According to HSE, C on O's site with added H near the interface of amorphous SiO2 on amorphous InGaZnO4 (6.4 Å into the amorphous InGaZnO4 from interface 2) (remark: one site in one model; its depth differs with its charge; this method missed its lab check) has an isotropic Ga-69 hyperfine coupling constant of the atom with the largest spin density, charge state +4 of 2743.6 MHz.
According to r²SCAN + harmonic transition-state theory, N hopping between interstitial positions in tantalum hemicarbide (Ta2C) (space group P-3m1, #164) (slowest direction, parallel to [001]) (remark: not checked against measurements; one saddle of the network is mostly a move of host atoms, with an assumed prefactor) has a base-10 logarithm of the diffusivity D (m²/s) at 100 °C of -58.8, a base-10 logarithm of the diffusivity D (m²/s) at 400 °C of -35.0, a base-10 logarithm of the diffusivity D (m²/s) at 800 °C of -24.0, a diffusion activation energy Q (from the slope of the Arrhenius plot at 400 °C) of 3.96 eV and a log10 of the diffusion pre-exponential factor D_0 (m²/s) at 400 °C of -5.4.
According to GGA-PBEsol, a 5-atom Pt cluster on the bare RuAl(110) surface (most stable cluster geometry obtained, surface reaction not included) (remark: the same calculation in r2SCAN+rVV10 missed its lab check; a larger cell may hold a lower, longer shape; the program warned about an electronic state) has an energy released per atom on forming the adsorbed cluster from free gas-phase atoms (positive if exothermic) of 6.34 eV.
According to r²SCAN, an O atom (bonded to 3 Ga; 2.46 Å from the defect) at interstitial H (charge -1; as H on metal; nearest metals Ga at 1.6 Å, Ga at 1.9 Å, Ga at 2.9 Å, Ga at 3.0 Å and Ga at 3.4 Å) in non-crystalline Ga2O3 (remark: such values missed their lab check; a learned potential made the glass; usually not the lowest form at this charge; includes a lasting rearrangement of the glass) has an oxygen-17 quadrupolar coupling C_Q of 5.66 MHz and a quadrupolar asymmetry parameter η_Q of 0.31.
At the LC-ωPBE level, a near-interface C dangling bond backed by three Si, SiO2 on the polar faces of 4H-SiC, model 3 (0.7 Å into the 4H-SiC from interface 2, the C face, (000-1), of 4H-SiC against SiO2, total charge 0, reaction: C• + H2 → C-H + H) (remark: one path at one site in one model; the same calculation in HSE06 missed its lab check) shows an E_a (forward) of 0.36 eV and a reverse activation energy of 0.39 eV.
According to CCSD(T)//ωB97X-D3(BJ), the gas-phase dissociative ionization e⁻ + BF3(PMe3) → BF2(PMe3)⁺ + F + 2 e⁻ (remark: not checked against measurements) has a 0 K thermochemical limit for the reaction of 11.80 eV.
According to rev-vdW-DF2, the band of the O-H stretch of hydrogen-bonded OH bonded to Ga and In (one mode per cell) at the reacting site before the step O-AlCl2* + H2O → O-AlCl(OH)* + HCl (earlier: AlCl3 monomer binds at O-H and loses Cl as HCl) on amorphous InGaZnO4 surface carrying 6.9 × 10¹⁴ OH/cm² (computational cell 1.2 nm² in area) (remark: such values missed their lab check in r2SCAN+rVV10; one small patch, and a learned potential made the glass) has a band position (harmonic approximation) of 3200 1/cm.
At the ωB97M-V//r²SCAN+rVV10 level, the etch step *HfF3 + HF(g) → *HfF3-F + H (on 1 OH), where F is shared with Hf (HF splitting its H-F bond; once the site has reacted with 3 HF) on bare monoclinic HfO2(001) (1.06 nm² cell) (remark: not checked against measurements; the surface is metastable, as it has a lower form) shows a reactant adsorption energy before reaction (negative means binding) of -0.59 eV and a reaction energy from the separated reactants to the product of -1.30 eV.
According to PBE0-D3(BJ) on r²SCAN+rVV10 geometries, the reaction Si-N + HBr → Si-Br + H-N of one molecule with one Si-N bond in glassy Si4O5N2 (at one 1.75 Å Si–N bond selected for a low-energy product, attacked Si coordinated by 2 O and 2 N, leaving N by 3 Si at 88° and 137° to that bond) (remark: barely checked against measurements; a learned potential made the glass; probably about 0.2 eV too low, to judge by coupled cluster on molecules) has an energy of the activated complex relative to the free gas and the bare glass of 0.55 eV and an activation energy E_a from the lowest-energy pre-reaction state at the bond of 0.86 eV.
At the HSE level, Br hopping between interstitial positions in zircon-type hafnium silicate (path: the lowest for long-range travel along one line, charge +1) (remark: a rival form or path lies close; not checked against measurements) shows an activation volume for migration (positive when the barrier increases with pressure) of 3.6 Å³, a ∂E_m/∂ε_biax in the (001) plane, tensile strain positive of -134 meV/%, a (∂E_m/∂ε)_min over orientations, uniaxial stress along [100], tension positive of -202 meV/% and an upper limit over orientations of the slope of hopping barrier versus tensile strain, uniaxial loading along [100] of 75 meV/%.
According to r²SCAN, a Zn atom (neighbours O at 1.95, 1.99, 2.01 and 2.01 Å; nearest metal In at 3.07 Å; 2.89 Å from the defect) at an O vacancy (charge +2; the missing O was bonded to 2 In and 1 Ga; nearest metals In at 1.4 Å, In at 2.5 Å, Zn at 2.9 Å, Ga at 3.0 Å and Zn at 3.3 Å) in amorphous In-Ga-Zn oxide (In:Ga:Zn = 5:1:3) (remark: not checked against measurements; a learned potential made the glass; includes a lasting rearrangement of the glass; without the cell's charged background, about 0.2 eV higher per unit of positive charge; with the core hole its sign may differ) has a Zn 1s XPS binding energy shift (initial-state approximation) referenced to the mean of all Zn sites in the defect-free film of -0.24 eV and a defect-induced initial-state shift in the Zn 1s binding energy of the same atom of -0.39 eV.
According to HISS, H interstitial close to the Si(001)/HfO2 interface (0.8 Å into the amorphous HfO2 from interface 2, the lower (001) face of Si against HfO2, bonded to 1 O at charge +1, bonded to 2 Hf at charge -1) (remark: one site in one model; one charge is only metastable; its rebonding leaves an atom further out short of a bond; the same calculation in HSE06 missed its lab check) has a thermodynamic charge-state transition energy (+1/0) from the top of the silicon valence band of 2.32 eV.
At the r²SCAN level, a Si vacancy near the interface of HfO2/SiO2 on Si0.75Ge0.25(001) strained to Si (7.3 Å into the Si0.75Ge0.25 from interface 4, the lower (001) face of Si0.75Ge0.25 against SiO2, at a site bonded to 1 Ge + 3 Si) (remark: one site in one model; a nearby site is lower; a lower state of another sort isn't counted; includes a wider rearrangement of the stack; not converged with the cell's size; the same calculation in HSE06 missed its lab check) shows a U_eff (q = -1) of 0.19 eV.
According to r²SCAN, a free-standing 1.21 nm diameter [110] nanowire of Ru2Al3 (space group I4/mmm) (37 atoms per repeat, as Al22Ru15) (remark: not checked against measurements; magnetic here, unlike the bulk, perhaps spuriously) has an excess energy with respect to bulk at 0 K with metallic ruthenium as the reference for surplus atoms of 0.666 eV atom⁻¹ and an excess energy normalised by nominal surface area (T = 0 K, extra atoms referred to ruthenium metal) of 2.39 J/m^2.
At the r²SCAN level, bulk BP (F-43m) in which 1.56% of the boron sites are occupied by tin (impurity density 6.7×10²⁰ cm⁻³) (periodic neutral impurities, r2SCAN lattice of the undoped host) (remark: not checked against measurements) shows an average relative change in lattice parameter for an unconstrained cell of 0.487 %, a linear lattice strain per unit dopant concentration of 7.27 Å³ and a calculated bandgap shift caused solely by the dopants' lattice strain of 0.020 eV.
At the HSE06 ΔSCF on r²SCAN+rVV10 geometries level, a C atom (in C8H17N2Ni; bonded to 2 N and C) of the adsorbed product of the step O-H* + Ni(iPr-amd)2 → O-Ni(iPr-amd)* + HiPr-amd (iPr-amd = N,N'-diisopropylacetamidinato) on α-cristobalite SiO2(101) with 4.9 single silanols per nm² (coverage 0.61 per nm²) (remark: not checked against measurements; the product may have lower forms; less sure, as electrons probably drifted into a level that the hole pulls down) shows a shift in C 1s core ionisation energy relative to carbon attached to 4 H in CH4 gas of 1.84 eV.
At the all-electron r²SCAN ΔSCF on r²SCAN+rVV10 geometries level, a C atom (bonded to 2 H, C and I) of gaseous iodoethane (EtI) (isolated molecular species) shows a shift in C 1s core ionisation energy relative to carbon attached to 4 H in CH4 gas of 0.79 eV.
According to HSE06 on r²SCAN geometries, a Zn atom (bonded to 5 O at 1.96 to 2.15 Å) in indium zinc oxide (amorphous, 1 In per 1 Zn) (quenched sample no. 5, free of defects) (remark: such values missed their lab check; a learned potential made the glass) has a ⁶⁷Zn NQCC (C_Q) of 14.5 MHz.
At the r²SCAN on HSE06 geometries level, the (H_i–Al_Si) defect complex in zircon (ZrSiO4) (charge -1, spin 1/2, about C1 symmetry, nucleus: O with 1 Si at 1.61 Å and 2 Zr at 2.21 to 2.22 Å, 2.22 Å from the atom with the most spin) (remark: this charge is never the stable one; the sign means little, as η is near 1) shows an electric quadrupole interaction constant eQV_zz/h of O-17 of -2.46 MHz.
At the r²SCAN level, an O atom (bonded to 1 In and 2 Ga; 3.22 Å from the defect) at interstitial H (charge -1; as a hydroxyl; nearest metals Ga at 2.4 Å, Ga at 2.6 Å, Ga at 2.6 Å, Zn at 2.7 Å and Zn at 2.8 Å) in a-In–Ga–Zn–O with cation ratio In:Ga:Zn = 1:1:4 (remark: not checked against measurements; a learned potential made the glass; it may ionize in a larger cell; metals trap two of the electrons, and in HSE06 such forms are almost never as stable as charge +1; includes a lasting rearrangement of the glass; without the cell's charged background, about 0.2 eV higher per unit of positive charge; with the core hole its sign may differ) shows an O 1s XPS binding energy shift (initial-state approximation) referenced to the mean of all O sites in the defect-free film of -0.24 eV and a defect-induced initial-state shift in the O 1s binding energy of the same atom of -0.23 eV.
According to r²SCAN, the (V_In–Se_P) defect complex in zincblende indium phosphide (charge-state-specific ground-state geometry) (remark: the spin is unsure) has a relaxation volume in charge state 0 of -9.2 Å³, a (dE_f/dε_∥)_min over orientations, (001) biaxial strain, tension positive, q = 0 of 26 meV/%, an upper bound over defect orientations of the formation energy change per unit tensile biaxial strain in the (001) plane, defect charge 0 of 40 meV/%, a strain sensitivity of the defect formation energy under [110] uniaxial tensile stress, signed minimum over orientations (q = 0) of -5 meV/% and a dE_f/dε for uniaxial stress ∥ [110] (ε > 0 in tension, q = 0, max. over orientations) of 36 meV/%.
At the binary-encounter-Bethe (BEB) theory on G0W0 levels//ωB97X-D3(BJ) level, gaseous InCl2(dmp) (name: dichloro(3-dimethylaminopropyl)indium) (remark: not checked against measurements) shows an electron-impact total ionization cross section (TICS) at 70 eV of 27.5 Å², an electron-impact total ionization cross section (TICS) at 100 eV of 26.7 Å², an electron-impact total ionization cross section (TICS) at 200 eV of 21.2 Å², an electron-impact total ionization cross section (TICS) at 500 eV of 12.5 Å² and an electron-impact total ionization cross section (TICS) at 1000 eV of 7.63 Å².
According to r²SCAN on HSE06 geometries, Fe_Y in cubic yttrium oxide (charge -1, spin 2, on the Y site with 6 O at a mean 2.28 Å, about Ci symmetry, nucleus: O with 1 Fe at 2.23 Å and 3 Y at 2.24 to 2.30 Å, 2.23 Å from the atom with the most spin, mean of 2 alike) (remark: in a test radical the isotropic part was over 25% off the all-electron value) has an isotropic hyperfine interaction with the oxygen-17 nucleus of -8.62 MHz and a uniaxial hyperfine constant b of the oxygen-17 nucleus (A∥ = a + 2b) of -1.46 MHz.
According to HSE, H_i defect in amorphous In-Ga-Zn oxide, cation ratio In:Ga:Zn = 2:1:3 (mean over 5 sites with 1 In + 1 Zn around the site, Fermi level at the conduction band minimum, against ½H2) (remark: a learned potential made the glass; not checked against measurements) has a formation energy in charge state -1 (hydride configurations only for charge -1) of 1.09 eV.